{"compound": "4H-SiC", "system": "palladium atom occupying a silicon lattice site, 4H polytype, charge -2, spin 1, on the hexagonal site of Si, about C3v symmetry, nucleus: Pd with 4 C at 2.09 to 2.14 Å, part of the defect and with the most spin", "method": "HSE06", "remark": "transition-metal guests' couplings missed their lab check; the ground state is unsure; the orbital term is left out, and may be large", "axial ¹⁰⁵Pd hyperfine coupling b (A∥ = a + 2b) [MHz]": 16.2}
{"compound": "the reaction Si3H8* → SiH3SiHSiH3* + H* on Ru/Si-terminated CsCl-type RuSi(110) precovered with 7.2 Cl per nm²", "system": "0.97 nm² cell", "method": "optB88-vdW//rev-vdW-DF2", "remark": "the same calculation in rev-vdW-DF2 missed its lab check on clean surfaces' barriers; the barrier may be too high, as the path starts above the reactants' lowest state; the surface itself rearranges; the clean surface was searched harder than the layer", "energy of the transition state less that on the clean surface, both relative to the gas [eV]": 1.67}
{"compound": "Ti2N", "space_group": "P42/mnm", "system": "Na impurity, element-rich limits at μi = μi(pure element) or where a vacancy formation energy reaches zero, other compounds neglected", "method": "r2SCAN", "remark": "this method missed its lab check", "equilibrium activation energy of diffusion by Ti vacancies, from its most stable site (Ti-rich) [eV]": 5.92, "equilibrium activation energy of diffusion by Ti vacancies, from its most stable site (N-rich) [eV]": 3.71}
{"compound": "Mg3CdTe4", "space_group": "P-43m", "system": "Ga on Cd's site, an ordered alloy", "method": "DD-RSH-CAM", "remark": "a charge may not be stable; this method missed its lab check on levels", "zero phonon line (hole capture at charge 0) [eV]": 2.50, "relaxation energy (hole capture at charge 0) [eV]": 0.52, "mean phonon energy (hole capture at charge 0) [meV]": 19, "lower bound on the Huang Rhys factor (hole capture at charge 0)": 27.1, "classical barrier to nonradiative capture (hole capture at charge 0) [eV]": 1.89, "emission peak if radiative (hole capture at charge 0) [eV]": 1.98}
{"compound": "Re monomer at a B step, the kind with triangular microfacets, on Re(0001)", "method": "RPBE", "remark": "the same calculation in r2SCAN+rVV10 missed its lab check on barriers", "hopping barrier on the upper terrace [eV]": 0.500, "hopping barrier along the step's foot [eV]": 0.536, "barrier for descending the step by a hop, from its upper edge [eV]": 1.234, "Ehrlich-Schwoebel barrier by a hop (descent saddle less terrace saddle) [eV]": 0.771, "barrier for descending the step by exchange, from its upper edge [eV]": 0.765, "Ehrlich-Schwoebel barrier by exchange (descent saddle less terrace saddle) [eV]": 0.302}
{"compound": "Al8SbAs7", "space_group": "F-43m", "system": "palladium interstitial defect, alloy with an ordered atomic arrangement", "method": "HSE06", "remark": "a lower state may be missing; this method missed its lab check", "highest stable charge [e]": 1, "lowest stable charge [e]": 0.00}
{"compound": "β-Si3N4", "space_group": "P63/m", "system": "carbon atom occupying a silicon lattice site paired with a nitrogen vacancy, N sublattice position coordinated by 3 Si atoms, mean separation 1.73 Å, total spin magnetization 0 μB (charge state +1), 1 μB (charge state 0)", "method": "HISS + one-dimensional multiphonon theory with HSE06 coupling", "remark": "such values missed their lab check badly, and real capture can be far faster", "direct multiphonon capture cross-section at 300 K (hole capture at charge 0) [cm²]": 1.3e-21}
{"compound": "clean GaN(0001) 2x2, Ga adatom model", "system": "reaction NH2N(CH3)2(g) → NH2* + N(CH3)2* (dissociative adsorption; NH2 goes to the Ga rest atom and N(CH3)2 to the Ga adatom) at an adatom and the nearest rest atom (bare Ga and bare Ga), A = 1.05 nm² per surface cell", "method": "rev-vdW-DF2//r²SCAN+rVV10", "remark": "r2SCAN+rVV10 missed its lab check on barriers", "activation barrier (from the adsorbed state) [eV]": 0.81, "transition-state energy (relative to the separated reactants) [eV]": -0.56, "reverse barrier [eV]": 2.59}
{"compound": "Ti(NMe2)4 adsorbed on bare rutile TiO2(110)", "system": "non-dissociative adsorption, θ = 0.87 nm⁻²", "method": "ωB97M-V//r²SCAN+rVV10", "remark": "not checked against measurements; partly dissociated, with a bond stretched by over 18%; depends on the slab's thickness; at best metastable, as a reacted form is lower in r2SCAN+rVV10", "adsorption energy (negative if bound) [eV]": -1.55}
{"compound": "AlN", "system": "zinc atom occupying an aluminum lattice site paired with a nitrogen vacancy, overall spin moment 1 μB when the defect charge is -1, 0 μB when it is -2", "method": "r²SCAN + one-dimensional multiphonon theory with HSE06 coupling", "remark": "a lower electronic state was found; one charge would lose its carrier to a band; such values missed their lab check badly, and real capture can be far faster", "direct multiphonon capture cross-section at 300 K (electron capture at charge -1) [cm²]": 3.1e-21}
{"compound": "amorphous indium gallium oxide with an atomic In:Ga ratio of 2:1", "system": "O atom (bonded to 3 In and 1 Ga; 2.81 Å from the defect) at an O vacancy holding one H (charge +1; as H on metal; the missing O was bonded to 2 In and 1 Ga; nearest metals Ga at 1.9 Å, In at 2.3 Å, In at 2.6 Å, In at 3.2 Å and In at 3.4 Å)", "method": "HSE06 on r²SCAN geometries", "remark": "such values missed their lab check; a learned potential made the glass", "quadrupole coupling C_Q of ¹⁷O [MHz]": 1.76}
{"compound": "Ir(acac)3 adsorbed on Al-precovered Ir(111) (11.2 Al/nm²)", "system": "1.61 nm² cell, acac: acetylacetonate", "method": "rev-vdW-DF2", "remark": "this method missed its lab check on clean surfaces; the surface itself rearranges; the layer rearranges into a higher form than its reference, and a lower one may exist; the search may have missed a lower arrangement of the layer", "adsorption energy (negative if bound) [eV]": -3.46, "change in adsorption energy from the clean surface (positive if weaker) [eV]": -1.23}
{"compound": "V_O + NH complex near the a-HfO2/a-SiO2 interface", "system": "1.2 Å into the a-HfO2 from interface 1", "method": "r2SCAN", "remark": "one site in one model; this method missed its lab check", "N-H bond length (charge state 0) [Å]": 1.028, "harmonic N-H stretch wavenumber (charge state 0) [cm-1]": 3371, "anharmonic N-H stretch wavenumber (charge state 0) [cm-1]": 3229, "harmonic N-D stretch wavenumber (charge state 0) [cm-1]": 2463, "anharmonic N-D stretch wavenumber (charge state 0) [cm-1]": 2387}
{"compound": "adsorbed CH3CH(CH3)NC(CH3)NC(CH3)CH3 splitting into adsorbed CH3CH(CH3)NC(CH3)N and CH3CCH3 on θ-CuAl2(101) (Al/Cu-terminated)", "method": "RPBE//rev-vdW-DF2", "activation barrier from the adsorbed reactant [eV]": 0.88, "energy of the transition state relative to the gas-phase reactant [eV]": 0.49}
{"compound": "reduced-density amorphous InGaZnO4 (ρ = 5.24 g cm⁻³)", "system": "O atom (neighbours Ga at 1.81 Å (which has 4 O), Ga at 1.85 Å (4 O), In at 2.08 Å (5 O)), melt-quench model no. 5, without defects, 1 eV smearing, energy calibration from the experimental ZnO peak position", "method": "r²SCAN with a full core hole", "remark": "not checked against measurements; a learned potential made the glass", "peak cross-section of the O K-edge absorption (1st of 3 peaks) [Mb]": 1.10, "peak cross-section of the O K-edge absorption (2nd of 3 peaks) [Mb]": 1.11, "peak cross-section of the O K-edge absorption (3rd of 3 peaks) [Mb]": 0.40}
{"compound": "CH2CH adsorbed on Al-terminated NiAl(100)", "method": "RPBE//rev-vdW-DF2", "remark": "the same calculation in rev-vdW-DF2 missed its lab check", "formation energy (against CH4(g) and H2(g)) [eV]": 1.85}
{"compound": "IrSi", "space_group": "Pnma", "system": "ruthenium atom occupying an iridium lattice site", "method": "r2SCAN", "remark": "not checked against measurements", "solution energy (against bulk Ru and bulk Ir) [eV]": 0.39}
{"compound": "GaAs", "system": "oxygen atom occupying an arsenic lattice site paired with a sulfur atom occupying an arsenic lattice site, charge +1, spin 1/2, about Cs symmetry, nucleus: O with 3 Ga at 2.01 Å, part of the defect, 3.01 Å from the atom with the most spin", "method": "r²SCAN on HSE06 geometries", "remark": "this charge is never the stable one; in a test radical the isotropic part was over 25% off the all-electron value", "isotropic ¹⁷O hyperfine coupling a [MHz]": -86.9, "axial ¹⁷O hyperfine coupling b (A∥ = a + 2b) [MHz]": -7.53}
{"compound": "reaction of MoCl5(g) with 5/8 Si2H6(g) to give Mo(s), 5/4 SiCl4(g) and 15/8 H2(g)", "method": "rev-vdW-DF2", "remark": "this method missed its lab check, putting depositions too far uphill", "electronic reaction energy [eV]": -3.35, "reaction free energy with each gas at 1 bar (200 °C) [eV]": -3.98, "reaction free energy with each gas at 1 bar (300 °C) [eV]": -4.10, "reaction free energy with each gas at 1 bar (400 °C) [eV]": -4.22}
{"compound": "amorphous InGaZnO_x (In/Ga/Zn molar ratio 3/1/2)", "system": "O atom (of those within 4 Å) whose 1s level changes most at an O vacancy holding one H (charge -1; with two electrons trapped on metals)", "method": "LAK on r²SCAN geometries", "remark": "such values missed their lab check; a learned potential made the glass; most sites may ionize in a larger cell; some sites aren't minima in HSE06; some sites include a lasting rearrangement of the glass; most sites are probably less stable than at charge +1", "size of the quadrupole coupling C_Q of ¹⁷O (mean over 22 sites) [MHz]": 3.30, "size of the quadrupole coupling C_Q of ¹⁷O (lowest of 22 sites) [MHz]": 1.38, "size of the quadrupole coupling C_Q of ¹⁷O (highest of 22 sites) [MHz]": 5.01, "scatter (1σ) of the size of the quadrupole coupling C_Q of ¹⁷O (over 22 sites) [MHz]": 1.16, "size of the quadrupole coupling C_Q of ¹⁷O (mean over the 4 sites where it's bonded to 2 In and 1 Ga) [MHz]": 4.16, "size of the quadrupole coupling C_Q of ¹⁷O (mean over the 3 sites where it's bonded to 2 In, 1 Ga and 1 Zn) [MHz]": 1.93}
{"compound": "surface reaction Ru(acac)3(ads) → Ru(acac)2(ads) + acac(ads) on Ru(10-15) at an initial B coverage of 10.6 nm⁻²", "system": "1.69 nm² cell, acac: acetylacetonate", "method": "harmonic transition-state theory on rev-vdW-DF2", "remark": "this method missed its lab check on clean surfaces' barriers; the surface itself rearranges; the program warned about an electronic state; the search may have missed a lower arrangement of the layer; DFT didn't follow the whole path; may be too fast, as any rise to the separated fragments isn't counted", "log10 of the forward rate constant in s⁻¹ (200 °C)": 6.5, "log10 of the forward rate constant in s⁻¹ (300 °C)": 7.8, "log10 of the forward rate constant in s⁻¹ (400 °C)": 8.7}
{"compound": "clean Si(001)-2×1, with its top two layers of Ge", "system": "band of the Ge-H stretch of GeH bonded to three Ge (one mode per cell) at the reacting site after the step AsH3(g) → AsH2* + H* (at the two atoms of one dimer (bare Ge and bare Ge)), in-plane cell area of 2.4 nm²", "method": "PBEsol", "remark": "the product may have lower forms", "mean length of the stretching bonds [Å]": 1.548}
{"compound": "amorphous InGaZnO_x (In/Ga/Zn molar ratio 4/1/1)", "system": "O atom (bonded to 2 In, 1 Ga and 1 Zn at 1.96 to 2.21 Å), quenched, defect-free, sample ID 6", "method": "r²SCAN with semicore states", "remark": "such values missed their lab check; a learned potential made the glass", "quadrupole coupling C_Q of ¹⁷O [MHz]": -1.12}
{"compound": "monoclinic HfO2", "space_group": "P21/c", "system": "S on O's site next to interstitial H, charge 0, spin 1/2, on the O site with 3 Hf at a mean 2.08 Å, about C1 symmetry, nucleus: O with 3 Hf at 2.05 to 2.13 Å and 1 H at 2.20 Å, 2.2 Å from the atom with the most spin", "method": "DD-PBE0 on HSE06 geometries", "remark": "this charge is never the stable one", "isotropic ¹⁷O hyperfine coupling a [MHz]": -22.9, "axial ¹⁷O hyperfine coupling b (A∥ = a + 2b) [MHz]": -6.89, "quadrupole coupling eQVzz/h of ¹⁷O [MHz]": 1.09, "net spin on the atom (in its Voronoi cell) [electrons]": 0.040}
{"compound": "amorphous In-Ga oxide (In:Ga = 1:5)", "system": "Ga atom (bonded to 4 O; 3.70 Å from the defect) at an O vacancy (charge +2; the missing O was bonded to 1 In and 2 Ga; nearest metals Ga at 2.1 Å, In at 2.3 Å, Ga at 3.1 Å, Ga at 3.5 Å and In at 3.6 Å)", "method": "HSE06 on r²SCAN geometries", "remark": "such values missed their lab check; a learned potential made the glass", "quadrupole coupling C_Q of ⁷¹Ga [MHz]": 31.4}
{"compound": "amorphous gallium zinc oxide with an atomic Ga:Zn ratio of 1:5", "system": "Ga atom (bonded to 4 O; 3.03 Å from the defect) at interstitial H (charge -1; as a hydroxyl; nearest metals Zn at 2.5 Å, Zn at 2.5 Å, Zn at 2.6 Å, Zn at 2.6 Å and Zn at 2.9 Å)", "method": "LAK on r²SCAN geometries", "remark": "such values missed their lab check; a learned potential made the glass; it may ionize in a larger cell; metals trap two of the electrons, and in HSE06 such forms are almost never as stable as charge +1; includes a lasting rearrangement of the glass", "quadrupole coupling C_Q of ⁷¹Ga [MHz]": -16.0}
{"compound": "gas-phase dissociation Zr(NHtBu)(OMe)3 → Zr(OMe)3 + NHtBu", "method": "r²SCAN-D4//ωB97X-D3(BJ)", "remark": "not checked against measurements", "bond dissociation energy at 0 K [eV]": 3.77}
{"compound": "theta-Al2O3", "system": "nitrogen atom occupying an oxygen lattice site paired with a silicon atom occupying an aluminum lattice site, charge +1, spin 1/2, on the Al site with 4 O at a mean 1.77 Å and the O site with 3 Al at a mean 1.79 Å, about C1 symmetry, nucleus: Si with 3 O at 1.64 to 1.67 Å and 1 N at 1.72 Å, part of the defect, 1.72 Å from the atom with the most spin", "method": "r²SCAN on HSE06 geometries", "net spin on the atom (in its Voronoi cell) [electrons]": 0.004}
{"compound": "gas-phase ligand exchange SnCl2 + SiH3N(CH3)2 → Sn(N(CH3)2)Cl + SiH3Cl", "method": "collision-limit rate theory on r²SCAN-D4//ωB97X-D3(BJ)", "remark": "not checked against measurements; no saddle was found, and the real rate may be far lower", "log10 of an upper bound on the rate constant in cm³ molecule⁻¹ s⁻¹ (100 °C, high-pressure limit)": -14.1, "log10 of an upper bound on the rate constant in cm³ molecule⁻¹ s⁻¹ (200 °C, high-pressure limit)": -13.3, "log10 of an upper bound on the rate constant in cm³ molecule⁻¹ s⁻¹ (300 °C, high-pressure limit)": -12.7, "log10 of an upper bound on the rate constant in cm³ molecule⁻¹ s⁻¹ (400 °C, high-pressure limit)": -12.3}
{"compound": "6-layer stack of BN in Ab Bc Ca Ab Ca Bc stacking", "system": "stacking listed bottom to top, anions in uppercase", "method": "rev-vdW-DF2 with spin-orbit coupling", "remark": "not checked against measurements", "mean electrostatic potential at layer 2's atoms minus layer 1's (from the bottom) [mV]": 163.0, "mean electrostatic potential at layer 3's atoms minus layer 2's (from the bottom) [mV]": 143.3, "mean electrostatic potential at layer 4's atoms minus layer 3's (from the bottom) [mV]": 136.0, "mean electrostatic potential at layer 5's atoms minus layer 4's (from the bottom) [mV]": -137.4, "mean electrostatic potential at layer 6's atoms minus layer 5's (from the bottom) [mV]": -163.0}
{"compound": "amorphous gallium zinc oxide with an atomic Ga:Zn ratio of 1:1", "system": "Zn atom (bonded to 4 O; 3.41 Å from the defect) at an O vacancy (charge 0; the missing O was bonded to 3 Ga; nearest metals Ga at 1.6 Å, Ga at 1.7 Å, Ga at 2.4 Å, Zn at 3.0 Å and Zn at 3.4 Å)", "method": "LAK on r²SCAN geometries", "remark": "such values missed their lab check; a learned potential made the glass", "quadrupole coupling C_Q of ⁶⁷Zn [MHz]": 29.2}
{"compound": "GaP", "system": "oxygen atom occupying a phosphorus lattice site paired with a zinc atom occupying a gallium lattice site, charge -1, spin 1/2, about Cs symmetry, nucleus: Zn with 1 O at 2.12 Å and 3 P at 2.38 to 2.40 Å, part of the defect, 3.61 Å from the atom with the most spin", "method": "PBEsol on HSE06 geometries", "remark": "this charge is never the stable one; rough, as it's sensitive to the k-mesh; the isotropic part lacks core polarization", "isotropic ⁶⁷Zn hyperfine coupling a [MHz]": 3.56, "axial ⁶⁷Zn hyperfine coupling b (A∥ = a + 2b) [MHz]": 1.01}